First-principles data

Compound & Symmetry & System & Method & Remark & Result & expt. \\
\hline
Sc6IrSb2 & #189 & - & PBE & - & formation enthalpy -0.79 eV per atom & - \\
Zr6IrPb2 & P-62m & - & PBEsol with the coupling to phonons & - & electronic heat capacity coefficient γel 40.59 mJ/(mol K²) & - \\
Al(N3)Cl2 & #12 & - & r2SCAN+rVV10 & - & theoretical direct gap Eg^dir 4.73 eV & - \\
Sc2B2N & #166 & - & r2SCAN & - & average volume per atom 10.6 Å³ per atom & - \\
RbCuS4 & #15 & - & r2SCAN & - & formation enthalpy -0.50 eV per atom & - \\
La2Yb2Sb3 & #82 & - & r2SCAN & the magnetic order is undecided & net magnetization 0.00 μB/atom & - \\
SbAsO3 & Pc & - & HSE06+D3 & - & theoretical direct gap Eg^dir 3.39 eV; bandgap calculated with spin–orbit coupling (SOC) 3.38 eV; crystallographic density Dx 5.09 g/cm^3; formation energy with respect to competing phases 36 meV per atom & - \\
LiSn2As2 & #166 & - & anisotropic Eliashberg theory in r2SCAN & - & superconducting transition temperature from anisotropic Eliashberg theory with the r2SCAN functional 2.8 K & - \\
KIO3 & R-3 & - & r2SCAN & - & net magnetization 0.00 μB/atom & - \\
Na3AgCl4 & #221 & - & DD-RSH-CAM with spin-orbit coupling & - & theoretical E_gap 5.62 eV & - \\
TaNbRe2 & #225 & - & r2SCAN & - & crystallographic density Dx 16.55 g/cm^3; formation energy with respect to competing phases 1 meV per atom; cohesive energy per atom 7.80 eV per atom; D(EF) 0.23 per eV per atom & - \\
K2In2SiS4 & P21 & - & r2SCAN with independent particles and HSE06's gap, at 589 nm & - & birefringence Δn at 589 nm for a photon energy below the direct gap 0.288; refractive index at 589 nm (for photon energies below the direct gap) 2.58 & - \\
AgSnF5 & I-4 & - & an independent-particle absorption spectrum (r2SCAN+rVV10, shifted to HSE06's gap) & by direct transitions alone, 0.35 eV above the indirect gap & E(α = 1 μm⁻¹) 3.98 eV & - \\
IrAl3 & #223 & - & linear response in PBEsol & - & dimensionless e-ph coupling constant 0.18 & - \\
Cu3Al3Ge8Se14 & C2 & - & r2SCAN & - & average volume per atom 23.6 Å³ per atom & - \\
LaAuSb2 & #129 & - & r2SCAN & - & Drude plasma frequency calculated with r2SCAN 4.52 eV; 300 K resistivity of 8-nm-wide square nanowires calculated with the r²SCAN functional 57.9 μΩ·cm; r2SCAN electron-phonon resistivity at 77 K in the Ziman approximation 10.36 μΩ·cm; temperature coefficient of the phonon-limited resistivity at room temperature in r2SCAN 0.34 % per K; Drude relaxation time at room temperature (r2SCAN) 5.2 fs; maximum-to-minimum directional resistivity ratio from the r²SCAN functional 8.2 & - \\
Zn3WN4 & #121 & - & LDA & - & crystallographic density Dx 7.78 g/cm^3 & - \\
ZnGaSbTe & #160 & - & r2SCAN+rVV10 & - & formation enthalpy -0.21 eV per atom & - \\
CsCl-type thallium monobromide & #221 & - & G0W0 with spin-orbit coupling & - & theoretical E_gap 2.64 eV & band gap = 2.68 eV (CsCl type, indirect) \\
CsZnAs & #194 & - & r2SCAN+rVV10 & - & theoretical E_gap 0.73 eV & - \\
SrP3 & C2/m & - & HSE06 & - & theoretical E_gap 0.32 eV & - \\
B4P4N4Se3 & P3 & gap: HSE06 & the Bethe-Salpeter equation (on r2SCAN's bands) & - & lowest singlet exciton binding energy from the Bethe–Salpeter equation 1.940 eV; splitting between the lowest singlet and the first non-dark singlet 0.000 meV; singlet–triplet exchange splitting of the lowest exciton 300.7 meV & - \\
Zr6P2O & #12 & - & r2SCAN+rVV10 & - & plasma frequency maximized over polarization directions 3.22 eV; plasma frequency spread Δωp (max − min) 1.25 eV & - \\
Li2BaGe2 & I4/mmm & - & r2SCAN+rVV10 & - & average volume per atom 22.7 Å³ per atom & - \\